Computed values

With DFT (r2SCAN), we obtain for ordered In0.75Ga0.25N (space group #6) (-1% (001) biaxial strain) a theoretical energy band gap of 0.4 eV.